Task: estimate the DFT (r2SCAN) result for RhCr2Te4 (space group Fdd2).
Answer: n(Te 5p) per atom summed over filled states 4.3 and occupied Te 5p band centre relative to E_F -3.57 eV

Task: estimate the DFT (r2SCAN) result for C40 TaSi2 (space group P6222).
Answer: n(Ta 5d) per atom summed over filled states 4.4, occupied Ta 5d band centre relative to E_F -3.18 eV, n(Si 3p) per atom summed over filled states 2.7 and occupied Si 3p band centre relative to E_F -4.63 eV

Task: estimate the DFT (r2SCAN) result for In3Ni2Ca3 (space group C2/m).
Answer: n(Ni 3d) per atom summed over filled states 9.0, occupied Ni 3d band centre relative to E_F -1.67 eV, n(In 5s) per atom summed over filled states 1.5, occupied In 5s band centre relative to E_F -5.49 eV, n(In 5p) per atom summed over filled states 2.7 and occupied In 5p band centre relative to E_F -1.97 eV

Task: estimate the r2SCAN+rVV10 result for Sn3BaS6 (space group P2_1/m).
Answer: n(Ba 5p) per atom summed over filled states 6.0, centroid of the occupied Ba 5p PDOS (E_VBM = 0) -12.53 eV, n(Sn 5s) per atom summed over filled states 1.4, centroid of the occupied Sn 5s PDOS (E_VBM = 0) -7.05 eV, n(Sn 5p) per atom summed over filled states 1.9 and n(S 3p) per atom summed over filled states 4.7

Task: estimate the DFT (r2SCAN) result for Sc6SiSe5 (space group C2/m).
Answer: n(Sc 3d) per atom summed over filled states 1.9, occupied Sc 3d band centre relative to E_F -3.11 eV, n(Si 3p) per atom summed over filled states 3.4, occupied Si 3p band centre relative to E_F -2.48 eV, n(Se 4p) per atom summed over filled states 4.8 and occupied Se 4p band centre relative to E_F -4.95 eV

Q: What does r2SCAN+U give for Al4Mn13Sb2Si2O28 (space group C2/m)?
A: The n(Mn 3d) per atom summed over filled states is 5.2, the centroid of the occupied Mn 3d PDOS (E_VBM = 0) is -2.62 eV, the n(Al 3p) per atom summed over filled states is 0.7, the centroid of the occupied Al 3p PDOS (E_VBM = 0) is -5.24 eV, the n(Sb 5s) per atom summed over filled states is 0.7 and the centroid of the occupied Sb 5s PDOS (E_VBM = 0) is -9.32 eV.

Q: What does DFT (r2SCAN) give for Rh2P (space group Fm-3m)?
A: The n(Rh 4d) per atom summed over filled states is 8.2, the occupied Rh 4d band centre relative to E_F is -3.01 eV, the n(P 3p) per atom summed over filled states is 3.3 and the occupied P 3p band centre relative to E_F is -5.80 eV.

Task: estimate the DFT (r2SCAN) result for Ga2Pt2Sc (space group P2_1/m).
Answer: n(Ga 4p) per atom summed over filled states 2.3 and occupied Ga 4p band centre relative to E_F -3.72 eV